Compound; Space group; Case; Method; Remark; Result; observed
triclinic Mg-Y-Zn-Cd compound MgY2Zn2Cd2; P-1; P-1 ordering, 29% unlike pairs; r2SCAN; -; formation energy from the elements -0.32 eV atom⁻¹; -
tetragonal CuEuFS; P4/nmm; under uniaxial strain of +1% in the [001] direction; HSE06; -; magnetization M 1.75 μB per atom; -
Cs2PtF6; Fm-3m; -; r2SCAN; -; effective mass of electrons 2.63 m_e; -
A15 triniobium aluminide; -; at a pressure of 4.5 GPa; PBEsol; -; average volume per atom 16.6 Å³/atom; -
trigonal Ni-Cu compound Ni7Cu2; P-31m; -; r2SCAN; -; "C13 120.7 GPa; C33 374.1 GPa; C44 76.17 GPa; highest spin moment of any atom 0.708 Bohr magnetons; isotropic Poisson ratio (VRH) 0.309; longitudinal sound velocity vl (polycrystalline) 5.907 km s⁻¹"; -
Sn2PtS3Se3; P3m1; -0.5% uniaxial strain along [1-100]; TPSSh; -; theoretical min. direct gap 1.814 eV; -
trigonal Sr-Mg-Ag-Bi compound Sr3Mg2Ag2Bi4; P-3m1; -; vdW-DF2; -; theoretical energy gap 0.00 eV; -
In2Ga3P5; Cm; -; vdW-DF-cx; -; theoretical min. direct gap 1.186 eV; Ga0.6In0.4P (alloy, F-43m): optical gap = 1.85 eV (approximate, 3.5-4 nm film made by ion implantation on GaP(111), optical absorption)
orthorhombic Ca4HgSTe4; Immm; -; LDA; -; hole effective mass (harmonic mean over directions) 0.349 m_e; -
cubic HLuO; F-43m; -; r2SCAN; -; average volume per atom 11.4 Å³/atom; -
tetragonal barium magnesium tungstate (Ba2MgWO6); P4/mmm; P4/mmm ordering, 33% unlike pairs; HSE06; doubtful: it includes the strain energy of another functional's geometry; relative energy vs. Fm-3m ordering 206.3 meV per atom; -
δ-tungsten mononitride; -; -; PET-OMAD-S (machine-learned potential); -; Debye temperature from elastic constants 415.3 K; -